| formula | case | theory | remark | surface stress along the cell's 2.85 Å edge (positive if tensile) [N/m] | surface stress perpendicular to the cell's 2.85 Å edge (positive if tensile) [N/m] | magnitude of the shear surface stress along the cell's 2.85 Å edge [N/m] |
|---|---|---|---|---|---|---|
| substrate-free film of 9 cation planes cut parallel to (100) from a halite-type AlN crystal (Fm-3m) | clean surface | r2SCAN+rVV10 | not checked against measurements | 6.25 | 6.24 | 0.00 |